Q: What does r²SCAN give for a (110)-oriented slab of SnCaSr (~11 Å thick, outermost Ca replaced by Pb)?
A: The E_vac − E_CBM is 3.56 eV.

Q: What does N12 give for the Te_{I} defect (site 2 of 4) in orthorhombic MoI3 (space group Pmmn) (1 in every 24 substituted) (remark: doubtful: it includes the strain energy of another functional's geometry)?
A: The energy of substitution is 0.58 eV.

Task: estimate the HSEsol result for cubic ZnSrBaSeO6 (space group F-43m).
Answer: average volume per atom 11.8 Å³/atom

Q: What does AM05 give for orthorhombic K2TeI2Br2 (space group Fmmm)?
A: The average volume per atom is 41.2 Å³/atom.

Q: What does HSE06 give for A15 PbNb3?
A: The density of states within about 0.4 eV of the Fermi energy is 0.937 states/eV per atom.

Q: What does mBEEF give for hexagonal AuTi4N3 (space group P63/mmc)?
A: The density of states within about 0.4 eV of the Fermi energy is 0.440 states/eV per atom.

Task: estimate the GFN1-xTB (tight binding) result for rhombohedral Ge13Si (space group R3).
Answer: isotropic shear modulus μ (Hill approximation) 32.27 GPa, VRH-averaged elastic modulus E 83.60 GPa, elastic stiffness c11 114.5 GPa, elastic stiffness c12 46.98 GPa and elastic stiffness c13 42.81 GPa

Task: estimate the rVV10 result for the neutral O_{i} defect in orthorhombic W2S3Se (space group Imm2) (24-atom supercell, elemental reference states).
Answer: energy of formation -0.08 eV

Q: What does PET-OMat-S (machine-learned potential) give for tetragonal Ag4Au4Pt (space group I4/mmm)?
A: The compression modulus is 121 GPa.

Q: What does GGA-PBEsol give for tetragonal In2ZrSc9 (space group P4/mmm)?
A: The density of states within about 0.4 eV of the Fermi energy is 1.348 states/eV per atom.

Task: estimate the HSE03 result for the Sn_{Si} defect in orthorhombic Ta5B2Si (space group Fmmm) (1 in every 4 substituted).
Answer: density of states within about 0.4 eV of the Fermi energy 0.269 states/eV per atom

Q: What does SevenNet-l3i5 (machine-learned potential) give for a (010) slab of monoclinic Zr5ScN6 (space group C2/m) (14.5 Å thin film)?
A: The surface energy σ is 2.30 J/m².

Task: estimate the mBEEF result for the Rh_{Ir} defect in cubic InIrY4 (space group F-43m) (1 in every 4 substituted).
Answer: density of states within about 0.4 eV of the Fermi energy 0.799 states/eV per atom

Task: estimate the optPBE-vdW result for the Ge_{Ga} defect (site 2 of 2) in triclinic Ga2Zn3CdAg2S8 (space group P1) (1 in every 4 substituted).
Answer: cell spin magnetic moment 0.922 μB and highest spin magnetic moment among all atomic sites 0.168 μB

Q: What does r²SCAN give for a neutral Sn vacancy (2-fold site) in PdSn6Bi2 (space group P31m) (27-atom cell)?
A: The density of states within about 0.4 eV of the Fermi energy is 0.457 states/eV per atom.

Q: What does r²SCAN give for a (001) slab of monoclinic Zn4Au2Zr3 (space group C2/m) (7.0 Å thin film)?
A: The workfunction is 4.12 eV.

Task: estimate the HSE06+D3 result for monoclinic Bi2SeTe2 (space group C2/m).
Answer: calculated band gap 0.66 eV
In the lab, Bi2SeTe2 (R-3m) shows a band gap of 0.29 eV (maximum of Bi2Te3-Bi2Se3 alloy series, near this composition).

Task: estimate the PET-OMat-S (machine-learned potential) result for orthorhombic In2Zr3HfMg2 (space group Fmmm).
Answer: compression modulus 82 GPa

Task: estimate the PBEsol+SOC result for a (100) slab of tetragonal Rh2NdP2 (space group P4/nmm) (4.1 Å thin film).
Answer: highest spin magnetic moment among all atomic sites 3.064 μB

Q: What does GGA-PBEsol give for a (010) slab of orthorhombic CdTlBr3 (space group Pnma) (4.1 Å thin film)?
A: The calculated minimum direct band gap is 3.647 eV.

Task: estimate the PET-MAD-S 1.6 (machine-learned potential) result for Ag5AuSn4Sb4 (space group P-1).
Answer: isotropic shear modulus μ (Hill approximation) 15.47 GPa, VRH-averaged elastic modulus E 42.74 GPa, highest phonon frequency at q = 0 for the cell used in the calculation 161.3 cm-1, Voigt-Reuss-Hill Poisson ratio ν_VRH 0.381, longitudinal sound speed in the polycrystalline material 3.111 km s⁻¹ and transverse elastic wave velocity in the polycrystal 1.362 km s⁻¹

Q: What does HSE06 give for Sb substituting for V in α-Sr2VO4 (space group I4/mmm) (1 in 5)?
A: The cell spin magnetic moment is 5 μB and the highest spin magnetic moment among all atomic sites is 1.036 μB.

Q: What does r²SCAN+rVV10 give for the O_{N} defect (site 2 of 3) in trigonal V2Ti4C3N3 (space group P3m1) (dopant: O, 16.7%)?
A: The density of states within about 0.4 eV of the Fermi energy is 0.445 states/eV per atom.

Q: What does r²SCAN give for a (100) slab of orthorhombic SnNiSc (space group Pnma) (6.6 Å thin film)?
A: The surface energy σ is 1.59 J/m².